First-principles data

hydroxylated m-HfO2(-111) with terminal and bridging OH coverages of 2.3 and 2.3 nm⁻², N atom (in C7H12NOZr; bonded to 2 C and Zr, and to Hf of the surface) of the adsorbed product of the step O-Zr(C5H5)(NMe2)2* + H2O → O-Zr(C5H5)(NMe2)(OH)* + HNMe2 (earlier: ZrCp(NMe2)3 binds at O-H and loses NMe2 as HNMe2), coverage 0.76 per nm² / PBEsol ΔSCF on r²SCAN+rVV10 geometries (remark: its lab check passed, but had no case like this; the product may have lower forms) / binding energy E_b of the nitrogen 1s level with respect to the vacuum level of the surface without adsorbates (calibrated to one measured line) 403.23 eV
amorphous Si3N4 (F: 4.3 nm⁻², NH: 4.3 nm⁻²), surface N atom (bonded to H and 2 Si, and to Ga of the adsorbate; 0.8 Å below the adsorbate-free surface's top heavy atom) beside intact adsorbed GaMe3, coverage 0.86 per nm² / PBEsol ΔSCF on r²SCAN+rVV10 geometries (remark: its lab check passed, but had no case like this; one small patch, and a learned potential made the glass; the surface is metastable, as it has a lower form) / binding energy E_b of the nitrogen 1s level with respect to the vacuum level of the surface without adsorbates (calibrated to one measured line) 403.28 eV / ΔBE(N 1s) vs. the substrate peak 0.35 eV